Simulation summary

Compound & Functional & Remark & Reaction barrier referenced to the separately adsorbed reactants [eV] \\
\hline
adsorbed Ta(CH$_{3}$O)$_{2}$ + adsorbed H → adsorbed Ta(CH$_{3}$O) + adsorbed CH$_{3}$OH on Si-terminated TaSi$_{2}$(10$\bar{1}$2) & RPBE//rev-vdW-DF2 & a lower path, on which other bonds change too, may exist & 1.67 \\